{"compound": "clean Ge(100)-p(2×2) surface with asymmetric dimers", "system": "C atom (bonded to H and 2 C; C-C 1.36 to 1.48 Å) of intact adsorbed Pt(MeCp)Me3, θ = 0.78 nm⁻²", "method": "r2SCAN ΔSCF on r2SCAN+rVV10 geometries", "remark": "not checked against measurements; partly dissociated, with a bond stretched by over 18%; at best metastable, as a reacted form is lower", "initial-state part of the C 1s shift (relative to C bonded to H, 2 C and Pt in gaseous Pt(MeCp)Me3, 1.43, 1.43 and 2.33 Å from its heavy neighbours) [eV]": 0.63}
{"compound": "clean 4H-SiC (11-20)", "system": "C atom (bonded to 2 H, O and C) of intact adsorbed EtOH, θ = 0.93 nm⁻²", "method": "r2SCAN ΔSCF on r2SCAN+rVV10 geometries", "remark": "at best metastable, as a reacted form is lower", "initial-state contribution to the C 1s core-level shift relative to the substrate peak [eV]": 2.71}
{"compound": "β-Si3N4(0001) surface with 6.0 NH2 and 6.0 NH groups per nm²", "system": "C atom (in C7H13N2Zr; bonded to 3 H and N; one of 2 alike) of the adsorbed product of the step N-Zr(C5H5)(NMe2)2* + NH3 → N-Zr(C5H5)(NH2)(NMe2)* + HNMe2 (earlier: ZrCp(NMe2)3 binds at N-H and loses NMe2 as HNMe2), θ = 0.67 nm⁻²", "method": "r2SCAN ΔSCF on r2SCAN+rVV10 geometries", "remark": "not checked against measurements; the product may have lower forms", "initial-state part of the C 1s shift (relative to C bonded to 3 H and N in gaseous ZrCp(NMe2)3) [eV]": -0.36}
{"compound": "HfO2(001) (monoclinic, aminated, 3.8 bridging NH2 + 3.8 bridging OH per nm²)", "system": "C atom (in C7H5CoO2; bonded to O and Co) of reacted CoCp(CO)2 (turned into C7H7CoNO2 (with NH2 from the slab, on Hf)), θ = 0.95 nm⁻²", "method": "r2SCAN ΔSCF on r2SCAN+rVV10 geometries", "remark": "not checked against measurements; the surface is metastable, as it has a lower form; other products may be lower", "initial-state part of the C 1s shift (relative to C bonded to O and Co in gaseous CoCp(CO)2) [eV]": -0.69}
{"compound": "bare Co(0001) slab", "system": "C atom (bonded to H, 2 C and Hf; one of 10 alike) of intact adsorbed HfCp2Cl2, θ = 1.19 nm⁻²", "method": "r2SCAN ΔSCF on r2SCAN+rVV10 geometries", "remark": "not checked against measurements", "initial-state part of the C 1s shift (relative to C bonded to H, 2 C and Hf in gaseous HfCp2Cl2, after adding the adsorbate-free surface's work function) [eV]": 1.52}
{"compound": "bare Cu2O (111) substrate", "system": "C atom (in C2H5; bonded to 2 H and C, and to O of the surface) of reacted ZnEt2 (split into C2H5Zn (on Cu and O) and C2H5O (with O from the slab, with no bond to the surface)), θ = 0.81 nm⁻²", "method": "r2SCAN ΔSCF on r2SCAN+rVV10 geometries", "remark": "not checked against measurements; another termination may be more stable; the surface is metastable, as it has a lower form; includes a rearrangement of the slab; other products may be lower", "initial-state contribution to ΔEB(C 1s) relative to C bonded to 2 H, C and Zn in gas-phase Zn(C2H5)2 [eV]": 2.84}